Within r²SCAN+rVV10, a substrate-free HfO₂ film 5 cation layers thick, cut parallel to the (111) plane of the monoclinic P21/c crystal (with 1 × (O replaced by 2 Cl) on each face per 49 Å² cell) (remark: not checked against measurements) is found to have a diagonal component of the surface stress tensor along the 7.26 Å cell edge (tension positive) of 3.75 N/m, a surface stress f_⊥ (perpendicular to the 7.26 Å cell edge, positive for tension) of 1.76 N/m and a magnitude of the shear component of the surface stress along the 7.26 Å axis of 1.01 N/m.

polar orthorhombic (Pca21) HfO2 with Mg on 3.12% of the cation sites and compensating vacancies on 1.56% of the O sites (stress-free, one quasi-random Hf31MgO63 cell) was studied in r²SCAN+rVV10 (remark: not checked against measurements), where its Hill-averaged bulk modulus equals 222 GPa and its G_H equals 114 GPa.

Within PBE0-D3(BJ)/SMD//B3LYP-D4, the aqueous cleavage of the Ge-O bond of GeH(GeH3)2-OH (a cluster model of germanium) by HF with H3O⁺ (3 further explicit waters, etchant at 1 mol/L, its parts already together, associative path) (remark: this method missed its lab check; the change with temperature is unreliable; rough, as its top isn't a saddle) is found to have a log10 of the per-bond transition state theory rate in s⁻¹ at 80 °C with 1 M preformed etchant complex of 8.9.

interstitial B at the Σ7 (321)[-111] symmetric tilt grain boundary in CsCl-type RuAl (3.0 solute atoms per nm²) was studied in PBEsol + Landauer transport (remark: the same calculation in r2SCAN missed its lab check on pure metals' clean boundaries; the solute changed the boundary's structure; may not be converged), where its impurity-induced excess boundary resistance (resistance × area) equals 0.15 fΩ m², its resistance-area product equals 1.22 fΩ m², its mean electron reflectivity equals 62.5 % and its area-normalised Landauer conductance, G/A equals 0.5131 ×10¹⁵ S/m².

A Cl atom (bonded to 3 Mo of the surface; one of 2 alike) of the adsorbed product of the step WCl4* → WCl3* + Cl* (earlier: WCl5 dissociates at its bond to Cl) on adsorbate-free Mo (110) facet (coverage 0.89 per nm²) was studied in RPBE ΔSCF on r²SCAN+rVV10 geometries (remark: its lab check passed, but had no case like this; the product may have lower forms), where its E_B(Cl 2p3/2) (E_F = 0, calibrated to one experimental line) equals 199.32 eV.

A C atom (in C6H6N; bonded to H and 2 C; one of 5 alike) of the adsorbed product of the step OH* + aniline → NHPh* + H2O on hydroxylated MgO(111) surface with 13.1 bridging OH groups per nm² (coverage 1.09 per nm²) was studied in r²SCAN ΔSCF on r²SCAN+rVV10 geometries (remark: the product may have lower forms), where its C 1s BE (vs. E_vac of the adsorbate-free surface, one-point calibration to experiment) equals 287.05 eV.

Within ωB97M-V/SMD//B3LYP-D4, the aqueous In(OH)₂(H₂O)-PH₂ + H₂SO₄ reaction (In–P cleavage, InP cluster model) (3 further explicit waters, etchant at 1 mol/L, its parts already together, a path on which the metal first binds the new group) (remark: this method missed its lab check; the change with temperature is unreliable; the metal has fewer neighbors than in many solids, so may react far more easily than its film; the metal may hold too few waters; ωB97M-V's barriers on metals are below measured ones) is found to have a ΔG‡ at 80 °C (maximum rise in G from the reactants or any prior minimum) of 81.7 kJ/mol, a log10 of the per-bond transition state theory rate in s⁻¹ at 80 °C with 1 M preformed etchant complex of 0.8, a ΔG‡ at 160 °C (maximum rise in G from the reactants or any prior minimum) of 80.1 kJ/mol and a log10 of the per-bond transition state theory rate in s⁻¹ at 160 °C with 1 M preformed etchant complex of 3.3.

one Br atom on free-standing graphene with a six-atom hole (one ring) whose 6 rim atoms are replaced by O (at the transition state for passing through) was studied in r²SCAN+rVV10, where its largest harmonic wavenumber from the guest-only partial Hessian (sheet frozen) equals 135 cm-1 and its frozen-sheet ν̃_harm of the 2nd highest guest mode equals 119 cm-1.

the reaction CF3CO* → CF2CO* + F* on Ru(0001) was studied in optB88-vdW//rev-vdW-DF2 (remark: not checked against measurements), where its energy change of the surface reaction, each species adsorbed on its own equals -0.47 eV.

Within ωB97M-V/SMD//B3LYP-D4 with 12 explicit outer waters, the ligand substitution reaction [Co(H₂O)₆]³⁺ + C₃H₄N₂ → [Co(C₃H₄N₂)(H₂O)₅]³⁺ + H₂O in water (ligand, in any protonation state: pyrazole) (remark: this method missed its lab check; the method's mean absolute error on like measurements is 1.8 log units) is found to have a log stability constant (log₁₀ K) at 25 °C of 6.6 and a standard Gibbs energy of reaction (Δ_rG°) at 25 °C of -37.8 kJ/mol.

Within DFT (r2SCAN), wurtzite Al0.75Sc0.25N with La on 16.7% of the cation sites (stress-free, one quasi-random Al28Sc12La8N48 cell, uniform polarization reversal through the layered hexagonal structure) (remark: the same calculation in r2SCAN+rVV10 missed its lab check; real films switch at far lower fields) is found to have an intrinsic coercive field for forward switching, from the steepest slope of the energy path of 20.3 MV/cm and an intrinsic coercive field from the maximum slope of the switching path, backward of 28.7 MV/cm.

A Si atom (bonded to C and 3 Cl, and to O of the surface) of intact adsorbed SiMeCl3 on amorphous Al2O3 with 7.2 OH per nm² (coverage 0.90 per nm²) was studied in HSE06 ΔSCF on r²SCAN+rVV10 geometries (remark: its lab check passed, but had no case like this; one small patch, and a learned potential made the glass; the surface is metastable, as it has a lower form; at best metastable, as a reacted form is lower; a bond of the surface opens), where its Si 2p3/2 BE (vs. E_vac of the adsorbate-free surface, one-point calibration to experiment) equals 107.90 eV.